- hydroxylated (101) face of α-cristobalite SiO2 with 4.9 OH nm⁻² present as single silanols, band of the symmetric Si-C stretch of CH3 bonded to Si (mixed with the symmetric Si-O stretch of O bonded to two Si; motion of the slab's own bonds; one mode per cell) at the reacting site after the step O-H* + SiMe3Cl → O-SiMe2Cl* + CH4, cell area 1.6 nm²: r2SCAN+rVV10 (remark: not checked against measurements; the product may have lower forms; less sure, as it couples to atoms that were held) per-cell infrared absorption intensity for light polarized normal to the surface 2.9 km/mol